amorphous-phase InGaZnO₄, In atom (bonded to 6 O; 3.92 Å from the defect) at an O vacancy (charge +2; the missing O was bonded to 1 In and 3 Zn; nearest metals Zn at 2.0 Å, In at 2.2 Å, Zn at 2.4 Å, Zn at 2.7 Å and Zn at 3.3 Å) by r2SCAN (remark: such values missed their lab check, which had only other elements; a learned potential made the glass; includes a lasting rearrangement of the glass) => QCC C_Q for In-115 -123 MHz, EFG tensor asymmetry 0.39
the reaction chain-C6* → 2 CCC* on Al-terminated γ-TiAl(110), chain-C6: a chain of bare carbon atoms by RPBE//rev-vdW-DF2 => intrinsic activation energy of the surface step, from the adsorbed reactant 1.42 eV
amorphous Si2N2O, one H2 molecule, at one cell's bottleneck, in a ring of 6 Si, 2 N and 4 O atoms, centred 1.97 Å from the nearest atom of the undisturbed glass, closest contact H to O 2.13 Å by r²SCAN on r²SCAN+rVV10 geometries (remark: not checked against measurements; a learned potential made the glass) => permeation activation energy E_P (maximum along the most favorable pathway through the glass, measured from the free gas) 1.17 eV, migration energy E_m (deepest site to the peak of the lowest-barrier path across the glass) 1.24 eV
monoclinic HfO₂ (P2₁/c, No. 14), As_O, O sublattice position coordinated by 3 Hf atoms, mean separation 2.08 Å, total spin magnetization 1 μB (charge state +2), 0 μB (charge state +1), metastable state of the +1 defect by r²SCAN + one-dimensional multiphonon theory with HSE06 coupling (remark: it has rearranged away from the named sites; one charge is never the lowest (negative U); other routes probably dominate; such values missed their lab check badly, and real capture can be far faster) => electron capture cross-section σ_n at 300 K via direct multiphonon emission, defect charge q = +2 before capture 3.6e-21 cm²
5-layer stack of BN in Ab Bc Ab Ba Ac stacking, anion positions in capital letters, lowest atomic plane first by rev-vdW-DF2 (remark: not checked against measurements) => ⟨φ⟩_2 − ⟨φ⟩_1 (layer averages of the electrostatic potential at the atoms, numbered from the lowest layer) 157.2 mV, ⟨φ⟩_3 − ⟨φ⟩_2 (layer averages of the electrostatic potential at the atoms, numbered from the lowest layer) -130.9 mV, ⟨φ⟩_4 − ⟨φ⟩_3 (layer averages of the electrostatic potential at the atoms, numbered from the lowest layer) -1.5 mV, ⟨φ⟩_5 − ⟨φ⟩_4 (layer averages of the electrostatic potential at the atoms, numbered from the lowest layer) 105.0 mV
gas-phase reaction SiCl3CH3 → SiCl2CH3 + Cl by optB88-vdW//PBE0-D3(BJ) (remark: not checked against measurements) => reaction enthalpy at 298 K 445.0 kJ/mol
Al₃Pt₂ (P3̄m1, No. 164), Al_Pt by r2SCAN => defect relaxation volume (135-site supercell) 4.7 Å3, net atomic charge of antisite Al from Bader analysis 0.43 e
Mg at the Σ17 (410)[001] symmetric tilt grain boundary in fcc Cu, one solute atom per 0.79 nm² by PBEsol (remark: only its sign in r2SCAN was checked against measurements) => change in Griffith work of interfacial separation per solute atom (Rice-Wang, negative if embrittling), solute at the energetically preferred site on either fracture surface 0.04 eV
C interstitial at the asymmetric 70° (10 6̄ 4̄ 1)/(8 6̄ 2̄ 9̄) grain boundary in hcp Ru, site at rank 2 of 94 in descending stability according to a machine-learned interatomic potential, solute atoms per area 0.99 nm⁻² by r2SCAN (remark: not checked against measurements) => segregation energy, E_seg = E(segregated) − E(most stable site in bulk Ru) -1.73 eV
amorphous In-Ga oxide (In:Ga = 1:1), O atom (neighbours Ga at 1.89 Å (which has 5 O), Ga at 1.92 Å (4 O), In at 2.26 Å (6 O), In at 2.26 Å (5 O)), defect-free, quenched sample 4, 1 eV broadening, energy scale calibrated to ZnO's measured peak by r²SCAN with half a core hole (remark: such values missed their lab check; a learned potential made the glass) => X-ray absorption onset E_onset at the O K edge (0.25 Mb criterion) 532.36 eV, absorption-weighted mean photon energy ⟨E⟩ at the O K edge from 528 to 548 eV 538.93 eV, 1st peak energy in O K-XANES (of 4 peaks) 533.5 eV, energy of the 2nd of 4 maxima in the oxygen K-edge X-ray absorption spectrum 535.5 eV, O K-edge absorption peak energy (3rd of 4 peaks) 538.5 eV, energy of the 4th of 4 peaks in the oxygen K-edge X-ray absorption spectrum 540.9 eV
amorphous GeS2, one He atom, at one cell's bottleneck, centred 2.25 Å from the nearest atom of the undisturbed glass, closest contact He to S 2.66 Å by PBE0-D3(BJ) on r²SCAN+rVV10 geometries (remark: not checked against measurements; a learned potential made the glass) => permeation activation energy E_P (maximum along the most favorable pathway through the glass, measured from the free gas) 0.27 eV, migration energy E_m (deepest site to the peak of the lowest-barrier path across the glass) 0.31 eV
WSi2 (I4/mmm), free-standing 2.97 nm thick (101) film, 30 atomic layers, both faces Si-terminated and cut 0.99 Å above the next W layer by r2SCAN (remark: not checked against measurements) => E − E_bulk per atom at 0 K 0.128 eV atom⁻¹, excess energy per unit nominal surface area at 0 K 2.26 J/m²
Si₂Zr (Cmcm, No. 63), Bᵢ by PBEsol + defect scattering theory (remark: not checked against measurements) => orientationally averaged specific residual resistivity (dilute limit) 32.7 μΩ cm per at.%
Ruddlesden-Popper Sr4Ti3O10 with 2 Al for Ti and 1 O vacancy in 2 formula units, lowest arrangement found, stress-free, space group Amm2, the ideal Ruddlesden-Popper cell's axes a ≤ b by PBEsol (remark: not checked against measurements) => unit-cell edge length a 3.838 angstrom, lattice parameter b 3.838 angstrom, c lattice parameter 28.032 angstrom, volume per formula unit 206.47 Å3, mean bridging-anion bond angle between neighbouring octahedra 172.2 deg
bixbyite In₂O₃ (Ia3̄, No. 206), Ni_In, In site with S₆ symmetry, charge state +1 by HSE06 => smallest eigenvalue of the on-site force-constant matrix of Ni 26.0 eV/Å², intermediate principal value of the onsite force-constant tensor Φ_ii of the nickel atom 27.6 eV/Å², largest eigenvalue of the on-site force-constant matrix of Ni 27.6 eV/Å²
Si₂H₆* dissociation to 2 SiH₃* on Rh(111) pre-covered with 9.9 Si atoms/nm², cell cross-section 1.01 nm^2 by optB88-vdW//rev-vdW-DF2 (remark: the same calculation in rev-vdW-DF2 missed its lab check on clean surfaces' barriers) => intrinsic activation energy of the surface step, from the adsorbed reactant 0.64 eV, reverse activation barrier from the separately adsorbed products 1.88 eV, transition-state energy relative to the gas-phase reactant 0.18 eV
hydrogenated amorphous silicon carbonitride (SiCN:H) with 39% H (modelled as Si36N22C28H54), reaction Si-N + H2S → Si-SH + H-N of one molecule with one Si-N bond, at one 1.81 Å bond picked as typical, with the attacked Si bonded to 1 H, 1 N and 2 C, and the leaving N to 3 Si at angles of 109° and 123° to the bond, in the product by r²SCAN+rVV10 (remark: the glass is a bond-switching model) => Bader effective charge of the Si being attacked 2.66 e, AIM charge on the departing nitrogen atom -1.92 e, Bader charge on the S atom of the molecule -0.64 e, Bader charge on the transferred H atom 0.40 e
methylated amorphous SiO2 (a model of SiOCH), with 2.8 Si-CH3 and 1.4 OH per nm², reaction O-H* + Ru(EtCp)2 → O-Ru(EtCp)* + EtCpH (Ru(EtCp)2 = bis(ethylcyclopentadienyl)ruthenium) at a full inhibitor layer of HCOOH (bound by HCOOH + OH* → CHO2* + H2O; 1.4 per nm²), less one molecule per cell,, 1.45 nm² cell, gas at 10 Pa by transition-state theory on ωB97M-V//r²SCAN+rVV10 (remark: not checked against measurements; one patch of a glass that a learned potential made; the slab may have a lower form; with estimated vibrations) => Arrhenius activation energy at 250 °C, relative to the adsorbed state 2.69 eV, log10 of the forward rate constant from the adsorbed state (s⁻¹) at 250 °C -12.8, log10(k_rev/s⁻¹) at 250 °C 7.0, E_a,des of the gaseous product at 250 °C (Arrhenius) 1.17 eV, log10[k_des(product) (s⁻¹)] at 250 °C 8.0, base-10 logarithm of the reactive sticking coefficient, 250 °C -25.0
acetic acid adsorbed on Si0.5Ge0.5(100), with OH on each dimer's Si and H on its Ge, on alternate sides of the row, coverage 0.82 per nm², reacted: 1 of its O on 1 Si, 1 of its C on 1 Ge, inserted into a surface bond, and in the surface 1 Ge-Si bond opened by r²SCAN+rVV10 (remark: not checked against measurements; one random arrangement of the alloy; other products may be lower) => reaction energy for chemisorption from the gas, with reaction at the surface (negative = exothermic) -1.08 eV
P42/mnm phase of SnO₂ containing 1.7×10²¹ chlorine atoms per cm³ in place of 3.12% of its oxygen atoms, periodically repeated neutral impurities of C_2v symmetry, r2SCAN lattice of the pure host, spin-orbit coupling not included by TASK on r²SCAN geometries (remark: not checked against measurements; another form is close in energy, and other methods may prefer it) => Ω_cell × rms electron–dopant matrix element M_kk′ for k and k′ 0.82 Å⁻¹ apart at 1.90 eV from the band edge 36 eV Å³
an isolated pair of neutral I and Ba atoms, lowest electronic state found, relative to the separate atoms by scalar-relativistic MP2 (remark: not checked against measurements) => interaction energy at a separation of 0.4 Å 7297.0 eV, interaction energy at a separation of 0.45 Å 5228.1 eV, interaction energy at a separation of 0.5 Å 3824.8 eV, interaction energy at a separation of 0.6 Å 2104.8 eV, interaction energy at a separation of 0.7 Å 1278.0 eV, interaction energy at a separation of 0.9 Å 531.5 eV
Cl-terminated Si(001)-(2×1) with rebonded SB steps, reaction H2(g) + Cl* → H* + HCl(g) (exchange with a surface group; the two bonds swap partners) at a surface Si atom that is rebonded to a step, periodic surface cell, 4.73 nm² by ωB97M-V//r²SCAN+rVV10 (remark: not checked against measurements; includes a rearrangement after desorption) => energy of desorption of the gaseous product -0.01 eV
an isolated pair of neutral Fe and I atoms, lowest electronic state found, relative to the separate atoms by scalar-relativistic r²SCAN (remark: not checked against measurements) => interaction energy at a separation of 0.7 Å 654.2 eV, interaction energy at a separation of 0.8 Å 404.3 eV, interaction energy at a separation of 0.9 Å 256.8 eV, interaction energy at a separation of 1 Å 162.5 eV, interaction energy at a separation of 1.1 Å 102.8 eV, interaction energy at a separation of 1.2 Å 66.72 eV
bare InP(001)(2×4) mixed-dimer surface, reaction InCH3(g) → InCH3* (adsorption of a growth species), periodic surface cell, 2.77 nm² by RPBE//r²SCAN+rVV10 (remark: not checked against measurements; includes a rearrangement of the surface) => E_ads (negative for exothermic adsorption) -0.85 eV
single gas-phase pair of neutral Ca and Ti atoms, head-on approach along the lowest potential curve found, at the stated c.m. energy by scalar-relativistic Hartree-Fock (remark: not checked against measurements) => internuclear separation at closest approach for E = 3 eV 2.199 angstrom, internuclear separation at closest approach for E = 10 eV 1.643 angstrom, internuclear separation at closest approach for E = 30 eV 1.298 angstrom, internuclear separation at closest approach for E = 100 eV 0.963 angstrom, internuclear separation at closest approach for E = 300 eV 0.716 angstrom, internuclear separation at closest approach for E = 1000 eV 0.4839 angstrom
an isolated pair of neutral Ga and I atoms, lowest electronic state found, relative to the separate atoms by scalar-relativistic PBE0 (remark: not checked against measurements) => interaction energy at a separation of 0.3 Å 9836.5 eV, interaction energy at a separation of 0.35 Å 6634.8 eV, interaction energy at a separation of 0.4 Å 4679.3 eV, interaction energy at a separation of 0.45 Å 3297.3 eV, interaction energy at a separation of 0.5 Å 2365.0 eV, interaction energy at a separation of 0.6 Å 1317.0 eV
4H-CSi, Wᵢ, 4H polytype, charge +3, spin 1/2, about Cs symmetry, nucleus: C with 3 Si at 1.87 to 1.97 Å and 1 W at 1.98 Å, 1.98 Å from the atom with the most spin by r²SCAN on HSE06 geometries => Voronoi atomic spin population ρ 0.119 electrons
gaseous MoO2ClI by ωB97X-D3(BJ) => dipole moment 1.51 D
Ge–H bond cleavage in GeF₃-H by F⁻ in aqueous solution, second alternative to the lowest reaction path found, via an associative mechanism, 3 extra explicit waters, c(etchant) = 1 mol/L by ωB97M-V/SMD//B3LYP-D4 (remark: this method missed its lab check; rough, as a constrained structure stands in for a saddle; ωB97M-V's barriers for Ge and SiGe are far above those from measured etch rates) => largest free energy barrier at 25 °C measured from the reactants or any preceding minimum 98.9 kJ/mol
clean GaN(11-20), reaction AlCl3(g) → AlCl2* + Cl* (dissociative adsorption; AlCl2 goes to the N atom and Cl to the Ga atom) at two bonded surface atoms (bare Ga and bare N), 1.14 nm² cell by r²SCAN+rVV10 (remark: its k-points omit Γ, so the gap may be too wide) => vacuum-referenced highest occupied level of the unreacted slab -6.20 eV, vacuum-aligned lowest empty level of the slab before the surface reaction -3.12 eV
gaseous NbCl4(NHMe), name: tetrachloro(methylamido)niobium by r²SCAN-D4//ωB97X-D3(BJ) (remark: not checked against measurements) => ionisation energy (vertical) 9.64 eV, EA_v 2.18 eV, adiabatic EA 2.60 eV, anion vertical electron detachment energy (VEDE) 2.75 eV
CaCu₂Ge₂ (I4/mmm, No. 139), (001) surface orientation, in-plane transport direction orthogonal to [100], no grain boundaries, purely diffuse surface scattering by r²SCAN + a Boltzmann size-effect model (remark: not checked against measurements; its bulk resistivity comes from a calculation that missed its lab check) => ρ_film (5 nm, 295 K) 24.3 uOhm cm, ρ_film (10 nm, 295 K) 18.7 uOhm cm, ρ_film (20 nm, 295 K) 15.3 uOhm cm